Simulation summary

| compound | system | functional | result |
|---|---|---|---|
| β-Si3N4(0001) with 6.0 NH2 and 6.0 NH per nm² | reaction Ga-N-H* + AlMe3 → Ga-N-AlMe2* + CH4 (next cycle's ligand exchange; following N-H* + GaMe3 → N-GaMe2* + CH4 and then N-GaMe2* + NH3 → N-GaMe(NH2)* + CH4 and then N-GaMe(NH2)* + NH3 → N-Ga(NH2)2* + CH4; the grafted Ga is bonded to one N and one NH2 of the surface), 1.50 nm² cell | r2SCAN+rVV10 | TS bond length of the new H-C bond 1.40 Å; TS bond length of the new Al-N bond 1.88 Å; TS bond length of the scissile N-H bond 1.39 Å; TS bond length of the scissile Al-C bond 2.19 Å; lower bound on the magnitude of the TS imaginary frequency 1350 cm^-1 |
| hydroxylated m-HfO2(-111) (2.3 terminal OH nm⁻², 2.3 bridging OH nm⁻²) | reaction O-H* + O-Mg(C5H5)* → (O)2Mg* + CpH (later ligand exchange; following O-H* + MgCp2 → O-Mg(C5H5)* + CpH; the grafted Mg is bonded to two O and one OH of the surface), 1.31 nm² surface cell | r2SCAN+rVV10 | TS bond length of the new H-C bond 1.21 Å; TS bond length of the scissile O-H bond 1.53 Å; Mg-C distance at the transition state (a bond that the reaction breaks, shortest of 5) 2.38 Å; Mg-C distance at the transition state (a bond that the reaction breaks, longest of 5) 2.82 Å; TS bond length of the scissile Hf-C bond 5.28 Å |
| hydroxylated α-Al2O3(0001), with 15.3 bridging OH per nm² | reaction O-H* + InCp → O-In* + CpH (first ligand exchange), 1.37 nm² surface cell | r2SCAN+rVV10 | TS bond length of the new H-C bond 1.36 Å; TS bond length of the new In-O bond 2.41 Å; TS bond length of the scissile O-H bond 1.32 Å; In-C distance at the transition state (a bond that the reaction breaks, shortest of 5) 3.03 Å; In-C distance at the transition state (a bond that the reaction breaks, longest of 5) 3.18 Å; lower bound on the magnitude of the TS imaginary frequency 1159 cm^-1 |